Simulation summary

| Compound | Symmetry | Method | ΔH_mix relative to Hf₃TiTe₈ (P2/m) and Zr₃TiTe₈ (P2/m) [meV per atom] |
|---|---|---|---|
| HfZr2TiTe8 | P2/m | optB88-vdW | 0.777 |